{"compound": "monoclinic zirconium(IV) oxide", "system": "Mg-Cl pair (MgZr–ClO), charge -2, spin 1/2, on the O site with 3 Zr at a mean 2.09 Å, about C1 symmetry, nucleus: Zr with 7 O at 2.05 to 2.29 Å, 3.29 Å from the atom with the most spin", "method": "PBEsol on HSE06 geometries", "remark": "hardly checked against measurements for such a metal; much of the isotropic part may be the PAW potential's error; the isotropic part is numerically unsure by about 3 MHz; the orbital term is left out, and may be large; the isotropic part lacks core polarization", "⁹¹Zr isotropic hyperfine coupling constant [MHz]": 6.89}
{"compound": "HfZrO4", "space_group": "Pc", "system": "F on O's site next to Y on Zr's site, polar orthorhombic phase, Hf and Zr in alternate (001) planes, charge -1, spin 1/2, on the O site with 1 Hf and 2 Zr at a mean 2.11 Å, about C1 symmetry, nucleus: Zr with 7 O at 2.07 to 2.22 Å, 3.33 Å from the atom with the most spin", "method": "HSE06 hybrid DFT", "remark": "hardly checked against measurements for such a metal; this charge is never the stable one; much of the isotropic part may be the PAW potential's error; the isotropic part is numerically unsure by about 3 MHz; the orbital term is left out, and may be large; the isotropic part lacks core polarization", "⁹¹Zr isotropic hyperfine coupling constant [MHz]": 18.5}